Computed values

r2SCAN+rVV10 gives BiBa<sub>2</sub>NaO in P4/mmm, tetragonal a net magnetization of 0.0 Bohr magnetons per atom. r2SCAN meta-GGA gives Fe3Co4 in I4/mmm a net magnetization of 2.3 Bohr magnetons per atom.